DFT results

single interstitial Cu atom in a-Zn2SiO4, EF halfway between the valence and conduction band edges | r²SCAN+rVV10 on r²SCAN geometries (remark: not checked against measurements; a learned potential made the glass) | most stable charge state: 1 e
melt-quenched amorphous InGaZnO4 (quench rate 3 K/ps), In atom (bonded to 7 O at 2.14 to 2.46 Å), melt-quench model no. 7, without defects | DFT-r2SCAN (remark: such values missed their lab check, which had only other elements; a learned potential made the glass) | quadrupole coupling C_Q of ¹¹⁵In: -128 MHz | field-gradient asymmetry η: 0.11